DFT results

| formula | symmetry | method | result |
|---|---|---|---|
| CuSr2N2 | I4/mmm | DFT-r2SCAN | calculated band gap 0.0 eV |
| Ni3Se4O10Cl2 | C2/m | r2SCAN+U | O 2p electron count per atom (filled states) 4.8; VBM-referenced center of mass of the occupied O 2p partial DOS -3.10 eV |
| Ba2Pd3ZnSb4 | P-4m2 | r2SCAN+rVV10 | imaginary part of the interband dielectric function at 3 eV 10; imaginary part of the interband dielectric function at 5 eV 7.9 |
| AlCsP2Se2S5 | C2 | r2SCAN+rVV10 | magnitude of e²qQ/h at the Al site 3.22 MHz; highest ν_NQR(Al) 0.949 MHz; Vzz at the P nucleus 3.29 ×10²¹ V/m²; quadrupole asymmetry parameter for phosphorus 0.25; Vzz at the Se nucleus 46.9 ×10²¹ V/m²; quadrupole asymmetry parameter for selenium 0.38 |
| Ba2Sr6RhPd | Fm-3m | DFT-r2SCAN | Vzz at the Pd nucleus 0.00 ×10²¹ V/m² |
| Sr2Na3SbO6 | C2/m | DFT-HSE06 | calculated direct band gap 4.03 eV; calculated Eg (with SOC) 4.02 eV; calculated Eg^dir (with SOC) 4.04 eV |
| Mo2GaTlO8 | P-3m1 | DFT-r2SCAN | Mo–O nearest-neighbor distance 1.72 Å; Ga–O nearest-neighbor distance 1.95 Å; Tl–O nearest-neighbor distance 2.97 Å |
| AgLaBaO3 | P21/m | DFT-r2SCAN | incompressibility K 77.0 GPa |
| TmZrSb | I4/mmm | DFT-r2SCAN | average imaginary part of the interband relative permittivity (800–2500 nm) 25 |
| Y4CuAg2Al | R-3m | DFT-r2SCAN | unscreened Drude plasma energy 3.62 eV; lowest plasmon energy ħω_pl 11.88 eV; localized surface plasmon resonance quality factor −ε1/ε2 at 633 nm 0.09; opaque-surface solar absorptance α_sol 45 %; daylight transmittance of a 10 nm film 38 %; hyperbolic bandwidth 0.00 eV |
| ReTl2I2Br4 | C2/m | r2SCAN+rVV10 | largest sphere-integrated spin magnetisation 1.91 Bohr magnetons |
| BaMnCl4 | I41/amd | r2SCAN+U+rVV10 | largest sphere-integrated spin magnetisation 4.33 Bohr magnetons |
| ScFeO3 | Pnma | r2SCAN+U | hole effective mass along a 1.1 m₀; effective mass of holes in the c direction 1.2 m₀ |
| Zn3Au2NiHf3 | P-62m | DFT-r2SCAN | average imaginary part of the interband relative permittivity (800–2500 nm) 32 |
| NaUICl4 | C2/m | r2SCAN+U | saturation magnetization 0.087 T |
| K2BC3N3 | Fdd2 | DFT-r2SCAN | formation enthalpy -0.3 eV atom⁻¹ |